With HISS+SOC, we obtain for YSr₂SbO₆ in P2₁/c, No. 14 a theoretical lowest direct bandgap of 6.954 eV. Calculations on ordered Zr₀.₂Ti₀.₈ in C2/m, No. 12 with DFT (r2SCAN) yield a lattice parameter along the a axis of 9.393 Å, a cell parameter along the b axis of 4.180 Å and a c-axis length of 6.642 Å. With DFT-LDA, we obtain for the (111) facet of In₂Ni₆C in Fm3̄m, No. 225 (t_film = 4.3 Å) (remark: doubtful: it includes the strain energy of another functional's geometry) a surface energy σ of 1.9 J/m². Calculations on the (100) surface of Rb3AuSn4 in Pmmn (10.6 Å film) with hybrid DFT (HSE06) yield a theoretical lowest direct bandgap of 0.403 eV. With AM05, we obtain for an Ir substitutional on Ru in FeSi-type RuSi (1 in every 16 substituted) (remark: doubtful: the smearing may have much effect on the result) a M_tot per cell of 0.002 μ_B and a highest spin moment of any atom of 0.000 μ_B. With DFT (r2SCAN), we obtain for a neutral Ge vacancy (6-fold site) in Ni6HfGe4 in P-6m2 (33-atom cell) an average DOS within approximately ±0.4 eV of the Fermi level of 0.529 states/eV per atom. With hybrid DFT (HSE06), we obtain for a neutral N-on-Al antisite (next to 4 P) in Al₂Ga₂NP₃ in P3m1, No. 156 (32-atom supercell) a theoretical ε(lowest unoccupied) − ε(highest occupied) of 0.000 eV. Calculations on a Cu substitutional on Ni in GaNi₂Sc₃ in P4/mmm, No. 123 (1 in every 8 substituted) with TM (remark: doubtful: it includes the strain energy of another functional's geometry) yield a substitution energy of 0.4 eV.